Computed values

Crystal  Symmetry  Theory  Result
LaAc3S6  R-3  r2SCAN+rVV10  energy above hull (E_hull) 89 meV per atom; cohesive energy Ec 5.89 eV atom⁻¹; mass per unit volume 5.18 g/cm^3; formation energy E_f calculated with spin–orbit coupling (SOC) -2.463 eV atom⁻¹
Zr2SeS3  Pmn21  r2SCAN+rVV10  energy above hull (E_hull) 6 meV per atom; cohesive energy Ec 5.72 eV atom⁻¹; mass per unit volume 4.14 g/cm^3